First-principles data

formula, system, functional, remark, "ΔE_seg (reference: same defect in bulk TiSi₂, negative = segregation favored) [eV]"
diffusion of the Ti self-interstitial along the (011) twin boundary in C54 TiSi2, with a the shortest axis and c the longest, r2SCAN, not checked against measurements, -1.36